First-principles data

Crystal & Case & Method & Remark & Reactive chemisorption energy, gas-phase reference (negative = exothermic) [eV] \\
\hline
ClF3 adsorbed on fluorinated bixbyite In2O3(111), with 3.4 bridging F per nm² & coverage 0.56 per nm², reacted: split into FCl (on O) and 2 × F (on In), 2 Cl-F bonds opened & r2SCAN+rVV10 & not checked against measurements; other products may be lower & -2.93 \\
WF$_6$ on hydroxylated α-Al$_2$O$_3$(0001) (5.1 terminal OH, 5.1 bridging OH per nm²) & coverage 0.73 per nm², reacted: WOF6 (with O from the surface, on Al) & r2SCAN+rVV10 & not checked against measurements; other products may be lower & -1.58 \\
trisilylamine adsorbed on bare bixbyite Y2O3(111) & coverage 0.52 per nm², reacted: split into Si2NH6 (on Y) and SiH3 (on O), 1 Si-N bond opened & RPBE-D3//r2SCAN+rVV10 & not checked against measurements; other products may be lower & -2.27 \\
acetylacetone (enol) adsorbed on α-cristobalite SiO2(101) with 4.9 Si-H per nm² & coverage 0.61 per nm², reacted: C5H9O2 (with H from the surface, on Si) & HSE06-D3//r2SCAN+rVV10 & not checked against measurements; other products may be lower & -1.59 \\
adsorbed CF$_4$ on a bare β-Si$_3$N$_4$ (0001) surface & coverage 0.67 per nm², reacted: split into CF2 (on N) and 2 × F (on Si), 2 C-F bonds opened & ωB97M-V//r2SCAN+rVV10 & not checked against measurements; the surface is metastable, as it has a lower form; other products may be lower & -5.64 \\
C$_2$H$_4$ on Ge(100)-(2×1) with each dimer atom capped by a single H & coverage 0.78 per nm², reacted: C2H5 (with H from the surface, on Ge) & RPBE-D3//r2SCAN+rVV10 & not checked against measurements; other products may be lower & -1.36 \\
SiMe3(NHSiMe3) adsorbed on bare GaN(10-10) & coverage 0.55 per nm², reacted: split into Si2C5H16N (on Ga and N) and CH3 (on Ga), 1 Si-C bond opened & rev-vdW-DF2//r2SCAN+rVV10 & not checked against measurements; other products may be lower & -3.16 \\
trisilylamine adsorbed on bare Cu(100) & coverage 0.99 per nm², reacted: split into Si3NH8 (on Cu) and H (on Cu), 1 Si-H bond opened & rev-vdW-DF2 & the same calculation in r2SCAN+rVV10 missed its lab check; other products may be lower & -1.28 \\
adsorbed Si$_2$Cl$_6$ on clean GaAs(110) & coverage 0.74 per nm², reacted: split into Si2Cl5 (on As) and Cl (on Ga), 1 Si-Cl bond opened & RPBE-D3//r2SCAN+rVV10 & the same calculation in r2SCAN+rVV10 missed its lab check; other products may be lower & -1.26 \\
Ta(NtBu)(NEt2)3 adsorbed on bare rutile TiO2(110) & coverage 0.65 per nm², reacted: split into TaC12H29N3 (on O) and C4H10N (on Ti), 1 Ta-N bond opened & rev-vdW-DF2//r2SCAN+rVV10 & not checked against measurements; depends on the slab's thickness; other products may be lower & -2.34 \\
HBr on hydroxylated m-ZrO$_2$($\bar{1}$11) (2.3 terminal OH, 2.3 bridging OH, 2.3 H$_2$O per nm²) & coverage 0.75 per nm², reacted: split into Br (on Zr) and H (on O), 1 Br-H bond opened & ωB97M-V//r2SCAN+rVV10 & not checked against measurements; other products may be lower & -1.73 \\
W(NtBu)2(NMe2)2 adsorbed on bare Ti(0001) & coverage 0.64 per nm², reacted: split into WC12H28N4 (on Ti) and 2 × H (on Ti), 2 C-H bonds opened & rev-vdW-DF2 & the same calculation in r2SCAN+rVV10 missed its lab check; other products may be lower & -7.81 \\
adsorption system of HCOOH on hydroxylated HfO$_2$(001) (monoclinic phase), 7.6 bridging OH nm^-2 & coverage 0.95 per nm², reacted: split into CHO2 (on Hf) and H (on O), 1 O-H bond opened & r2SCAN+rVV10 & not checked against measurements; other products may be lower & -1.67 \\